DFT results

the first transition state in the aqueous cleavage of the Si-B bond of SiF3-BH3⁻ (a cluster model of boron-doped silicon) by HF (3 further explicit waters, etchant at 1 mol/L, associative path; at this point: Si-F forms and H transfer) was studied in ωB97M-V/SMD//B3LYP-D4, where its Si-B Wiberg bond order (bond to the leaving group) equals 0.97, its intrinsic atomic orbital charge on the central Si equals 1.73 e, its intrinsic atomic orbital charge on the leaving B equals -0.83 e and its Si-F Wiberg bond order (forming bond) equals 0.27.